First-principles data

Task: estimate the DFT (PBE) result for MnIn2O4 (space group Fd-3m) (-0.75% biaxial strain in the (001) plane).
Answer: lowest zone-centre optic mode frequency (negative when imaginary) 77.84 cm-1

Task: estimate the GFN1-xTB (tight binding) result for Ru11Mo (space group No. 25) (uniaxially strained by +3% along [100], zero transverse strain).
Answer: energy difference ΔE with respect to the unstrained lattice 13.05 meV/atom and applied uniaxial stress (σ > 0 for tension) 8.861 GPa

Task: estimate the DFT (PBEsol) result for chromium monosilicide (space group No. 198).
Answer: a-axis lattice constant 4.548 Å, ρ 5.656 g/cc, ⟨d_NN⟩ 2.286 Å, minimum distance from Si to its nearest neighbors 2.286 Å and largest Si–ligand distance in the first coordination shell 2.807 Å
Experiment gives CrSi (P213) a = 4.62 Å (B20 (FeSi type)) and a density of 5.42 g/cm³ (cubic).

Q: What does HSE06 hybrid DFT give for TaLiS2 (space group No. 194)?
A: The calculated E_g^dir is 1.249 eV.

Task: estimate the PET-OMAD-S (machine-learned potential) result for TaNbV2O10 (space group No. 6) (under biaxial strain of -2.4% in the (100) plane).
Answer: energy difference ΔE with respect to the unstrained lattice 15.65 meV/atom and direction-averaged in-plane stress σ_ip (positive for tension) -7.985 GPa

Task: estimate the HSE06@PBE result for ordered Mg0.5Cd0.5S (space group No. 156).
Answer: calculated E_g^dir 3.066 eV

Q: What does r2SCAN meta-GGA give for ordered W0.5Mo0.5O3 (space group No. 35) (under uniaxial strain of -3% in the [001] direction)?
A: The a-axis lattice constant is 10.86 Å, the lattice constant b is 10.89 Å, the unit-cell edge length c is 3.795 Å, the ρ is 5.561 g/cc, the ⟨d_NN⟩ is 1.776 Å and the minimum distance from Mo to its nearest neighbors is 1.752 Å.

Task: estimate the PET-OMat-S (machine-learned potential) result for Fe2CoNi (space group No. 123).
Answer: V/N 11.5 Å³ per atom

Q: What does optB88-vdW give for Mo4S7Se (space group P3m1)?
A: The hole effective mass m_h* harmonically averaged over directions is 0.944 m_e.

Task: estimate the revPBE result for Zr3MoC4 (space group C2/m) (+1.5% uniaxial strain along [001]).
Answer: N(E) within ~0.2 eV of E_F 0.355 states/eV per atom

Task: estimate the PBE0@PBE result for PbZrO2Se (space group No. 99) (under biaxial strain of +1% in the (100) plane).
Answer: calculated electronic band gap 3.73 eV

Task: estimate the DFT-LDA result for LaMn4Al8 (space group I4/mmm).
Answer: magnetic moment 0.70 Bohr magnetons per atom

Task: estimate the GFN1-xTB (tight binding) result for Bi3Te2Se (space group No. 156).
Answer: B_0 63 GPa

Task: estimate the PBE+U result for Tl3MnF6 (space group No. 148).
Answer: maximum local spin moment 4.670 Bohr magnetons

Task: estimate the r2SCAN meta-GGA result for HfZr2TiN4 (space group No. 5) (remark: doubtful: it includes the strain energy of another functional's geometry).
Answer: relative energy vs. the Pmm2 ordering with 62% heteroatomic pairs -8.353 meV/atom

Q: What does DFT (PBE) give for K4ZnCSe (space group R3m) (-2% biaxial strain in the (0001) plane)?
A: The energy difference ΔE with respect to the unstrained lattice is 3.087 meV/atom and the direction-averaged in-plane stress σ_ip (positive for tension) is -0.804 GPa.

Task: estimate the DFT (PBE) result for ordered W0.5Mo0.5N (space group No. 156) (under biaxial strain of -2% in the (0001) plane).
Answer: V/N 9.9 Å³ per atom

Task: estimate the MACE-MPA-0 (machine-learned potential) result for MgCdZn2O4 (space group No. 156).
Answer: lowest zone-centre optic mode frequency (negative when imaginary) 48.74 cm-1

Task: estimate the r2SCAN meta-GGA result for CdZnSnO4 (space group No. 51).
Answer: enthalpy of formation -1.61 eV/atom

Q: What does HSE06@PBE give for HfSnS3O (space group No. 8) (under uniaxial strain of +2.4% in the [010] direction)?
A: The calculated E_g^dir is 1.479 eV.

Q: What does PBE+D3(BJ) give for InSbTe3 (space group No. 12)?
A: The calculated electronic band gap is 0.00 eV.

Task: estimate the SCAN result for Y2ScInN4 (space group No. 160) (remark: doubtful: it includes the strain energy of another functional's geometry).
Answer: enthalpy of formation -1.52 eV/atom

Task: estimate the DFT (PBEsol) result for NbNH (space group No. 31) (lattice parameters set to NbNF values).
Answer: N(E) within ~0.2 eV of E_F 0.272 states/eV per atom

Q: What does LDA (VWN) give for In (space group Cmme) (at 1 GPa)?
A: The N(E) within ~0.4 eV of E_F is 0.470 states/eV per atom.

Q: What does PBE+U give for Gd3Ni8Sb4 (space group No. 225)?
A: The enthalpy of formation is -0.47 eV/atom.

Task: estimate the DFT (PBEsol) result for a sheet of scandium(III) telluride.
Answer: CBM depth below vacuum 4.83 eV

Q: What does DFT (PBE) give for scandium(III) sulfide (space group No. 12) (under uniaxial strain of +1% in the [010] direction)?
A: The V/N is 21.5 Å³ per atom.

Task: estimate the DFT (PBEsol) result for In5GaAs2P4 (space group No. 1).
Answer: effective mass of electrons 0.04 m_e

Task: estimate the DFT (PBEsol) result for KSc2AgO4 (space group No. 12) (under uniaxial strain of +3% in the [100] direction).
Answer: a-axis lattice constant 12.84 Å, lattice constant b 3.200 Å, unit-cell edge length c 5.532 Å, ρ 4.674 g/cc, ⟨d_NN⟩ 2.127 Å and minimum distance from Ag to its nearest neighbors 2.188 Å

Q: What does CHGNet 0.3.0 (machine-learned potential) give for PdCd (space group No. 187) (lattice parameters set to AgCd values)?
A: The B_0 is 51 GPa.

Task: estimate the PET-MAD-S 1.6 (machine-learned potential) result for lanthanum yttrium oxide (space group No. 156) (under biaxial strain of +1% in the (0001) plane) (remark: without LO-TO splitting).
Answer: top zone-centre optical mode 483 cm-1

Task: estimate the PET-OMat-S+D3(BJ) (machine-learned potential) result for ordered MgSe0.8Te0.2 (space group No. 119).
Answer: V/N 27.2 Å³ per atom